DFT results

- CaZn5Te6 [P3m1]: TASK directional harmonic mean hole mass ⟨1/m$_h$*⟩⁻¹ 0.456 m0